DFT results

bare WC(0001), ending in W, ordered monolayer of the carboxylic acid C13H26O2 (R-COOH → RCOO* + ½ H2, R = dodecyl), 4.55 molecules per nm², 1 per cell by r2SCAN+rVV10 on rev-vdW-DF2 geometries (remark: not checked against measurements) -> bare-surface work function Φ$_{0}$ 5.15 eV
bare Ag(111), ordered monolayer of the carboxylic acid C13H10O2 (R-COOH → RCOO* + ½ H2, R = biphenyl-4-yl), 3.47 molecules per nm², 1 per cell by optB88-vdW on rev-vdW-DF2 geometries (remark: not checked against measurements; noisy by about 0.05 eV) -> bare-surface work function Φ$_{0}$ 4.77 eV
pristine Pt(111), ordered monolayer of the alkyne C6H10 (R-C≡CH → RCC* + ½ H2, R = butyl), 3.75 molecules per nm², 1 per cell by optB88-vdW on rev-vdW-DF2 geometries (remark: not checked against measurements; noisy by about 0.05 eV) -> bare-surface work function Φ$_{0}$ 6.00 eV
clean (110) facet of NiAl, ordered monolayer of the carboxylic acid C3H6O2 (R-COOH → RCOO* + ½ H2, R = ethyl), 4.33 molecules per nm², 1 per cell by optB88-vdW on rev-vdW-DF2 geometries (remark: not checked against measurements; noisy by about 0.05 eV) -> bare-surface work function Φ$_{0}$ 4.91 eV
bare Al(111), ordered monolayer of the thiol C12H26S (R-SH → RS* + ½ H2, R = dodecyl), 3.63 molecules per nm², 1 per cell by rev-vdW-DF2 (remark: not checked against measurements) -> bare-surface work function Φ$_{0}$ 4.27 eV
bare Cu(110), ordered monolayer of the amine C4H11N (R-NH2 → RNH2*, R = butyl), 4.46 molecules per nm², 2 per cell by r2SCAN+rVV10 on rev-vdW-DF2 geometries (remark: not checked against measurements) -> bare-surface work function Φ$_{0}$ 4.55 eV
bare Ir(111), ordered monolayer of the phosphonic acid C10H6F17O3P (R-PO(OH)2 → RPO3H* + ½ H2, R = 1H,1H,2H,2H-perfluorodecyl), 3.14 molecules per nm², 2 per cell by rev-vdW-DF2 (remark: not checked against measurements) -> bare-surface work function Φ$_{0}$ 5.79 eV
pristine Nb(110), ordered monolayer of the carboxylic acid C19H38O2 (R-COOH → RCOO* + ½ H2, R = octadecyl), 3.72 molecules per nm², 2 per cell by r2SCAN+rVV10 on rev-vdW-DF2 geometries (remark: not checked against measurements) -> bare-surface work function Φ$_{0}$ 4.67 eV
pristine Au(111), ordered monolayer of the amine C8H19N (R-NH2 → RNH2*, R = octyl), 4.58 molecules per nm², 1 per cell by optB88-vdW on rev-vdW-DF2 geometries (remark: not checked against measurements; noisy by about 0.05 eV; without the herringbone reconstruction) -> bare-surface work function Φ$_{0}$ 5.46 eV
uncovered β-Mo$_{2}$N (001) surface, ordered monolayer of the amine C6H7N (R-NH2 → RNH2*, R = phenyl), 3.69 molecules per nm², 2 per cell by r2SCAN+rVV10 on rev-vdW-DF2 geometries (remark: not checked against measurements; r2SCAN+rVV10's magnetism here may be an artefact) -> bare-surface work function Φ$_{0}$ 3.80 eV
pristine Ti(0001), ordered monolayer of the amine C18H39N (R-NH2 → RNH2*, R = octadecyl), 3.85 molecules per nm², 2 per cell by optB88-vdW on rev-vdW-DF2 geometries (remark: not checked against measurements; r2SCAN+rVV10's magnetism here may be an artefact; noisy by about 0.05 eV) -> bare-surface work function Φ$_{0}$ 4.58 eV
clean (110) facet of RuO$_{2}$, ordered monolayer of the carboxylic acid C19H38O2 (R-COOH → RCOO* + H*, R = octadecyl, H* on a surface anion), 3.4 molecules per nm², 2 per cell by BEEF-vdW on rev-vdW-DF2 geometries (remark: not checked against measurements; r2SCAN+rVV10's magnetism here may be an artefact) -> bare-surface work function Φ$_{0}$ 5.79 eV
pristine Mo(110), ordered monolayer of the phosphonic acid C7H9O3P (R-PO(OH)2 → RPO3H* + ½ H2, R = benzyl), 3.58 molecules per nm², 1 per cell by optB88-vdW on rev-vdW-DF2 geometries (remark: not checked against measurements; noisy by about 0.05 eV) -> bare-surface work function Φ$_{0}$ 4.84 eV